We ran PBEsol on NaLaO2 (sodium lanthanum oxide) in Pmmn, no. 59 and found that its volume is 16 Å³/atom. When V2Ru2C in P63/mmc, no. 194 is calculated with r²SCAN, the net magnetic moment is 0.2 μB/atom. We ran PBE on Ba2TiOF6 in Cc and found that its formation energy is -3.7 eV/atom. When TiCrAl6 in P4/mmm, no. 123 is calculated with r²SCAN, the largest atomic moment is 2.70 μB, the magnetisation is 0.22 T, the size of the spin polarisation at Fermi level is 29 % and the lead of parallel spins over the best other order is 3.6 meV per magnetic atom. We ran r2SCAN+rVV10 on Li2EuGeS4 in I-42m and found that its formation energy is -1.4 eV/atom. We ran r²SCAN on Mn4Fe2GaGe in P-4m2 and found that its density is 7.62 g/cm³, its cohesive energy is 3.74 eV/atom and its states at Fermi level is 0.393 per eV per atom. When Y4CI5 in C2/m, no. 12 is calculated with r2SCAN+rVV10, the formation energy is -1.3 eV/atom. When Co2Be7Si2 in Pm, no. 6 is calculated with r²SCAN, the net magnetic moment is 0.0 μB/atom.